DFT results

HSE06@PBE predicts that a two-dimensional structure of molybdenum(IV) telluride (+1.6% uniaxial strain in its plane, at right angles to a shortest lattice vector) has a calculated band-gap energy of 1.68 eV.
HSE06@PBE predicts that high quartz (silicon(IV) oxide) (+1% biaxial strain in the (0001) plane) has a calculated band-gap energy of 7.35 eV. In the lab, unstrained SiO2 (α-quartz, P3121) shows a band gap of 8.9 eV.
DFT (LDA) gives tetragonal O<sub>6</sub>Pb<sub>2</sub>SnTi (space group P4/mmm, #123) a calculated band-gap energy of 1.74 eV.
HSE03 gives monoclinic Cu<sub>2</sub>InLaO<sub>4</sub> (space group C2/m, #12) a calculated band-gap energy of 2.07 eV.
rVV10 gives tetragonal ordered CaSn<sub>0.5</sub>Ge<sub>0.5</sub>F<sub>4</sub> (space group P4mm, #99) a calculated band-gap energy of 3.75 eV.
DFT-PBEsol gives trigonal S<sub>3</sub>TaTeTi (space group P3m1, #156) (at 0.5 GPa) a calculated band-gap energy of 0.00 eV.
B3LYP predicts that Sn2Si3Ge5 (space group I-4m2) has a calculated band-gap energy of 1.13 eV.
PBE+D3 predicts that rhombohedral ordered Ge<sub>0.75</sub>Si<sub>0.25</sub>O<sub>2</sub> (space group R-3, #148) (-1.2% biaxial strain in the (0001) plane) has a calculated band-gap energy of 1.84 eV.
SCAN gives tetragonal O<sub>6</sub>Pb<sub>2</sub>SnZr (space group P4/mmm, #123) a calculated band-gap energy of 2.59 eV.
PW91 predicts that orthorhombic B<sub>2</sub>BaC<sub>6</sub> (space group Amm2, #38) has a calculated band-gap energy of 0.40 eV.
DFT-HSE06 gives cubic titanium orthosilicate (space group F-43m, #216) a calculated band-gap energy of 5.87 eV.
RPBE+D3 predicts that monoclinic ordered Al<sub>2.5</sub>In<sub>0.5</sub>N<sub>2</sub>As (space group Cm, #8) (+2.4% uniaxial strain along [001]) has a calculated band-gap energy of 0.00 eV.
SCAN gives tetragonal N<sub>4</sub>Nb<sub>2</sub>TaTi (space group P4/mmm, #123) a calculated band-gap energy of 0.00 eV.
HSE06@PBE gives tetragonal ordered Ba<sub>0.5</sub>Sr<sub>0.5</sub>ZrO<sub>3</sub> (space group P4/mmm, #123) a calculated band-gap energy of 5.07 eV.
DFT-r2SCAN predicts that ZB indium monophosphide (-1.2% biaxial strain in the (001) plane) has a calculated band-gap energy of 1.11 eV. Experiment gives unstrained InP (zincblende, F-43m) a band gap of 1.42 eV (direct).
DFT-r2SCAN gives RuFe3C4 (space group R3) (+3.38% shear strain between [11-20] and [1-100]) a calculated band-gap energy of 0.24 eV.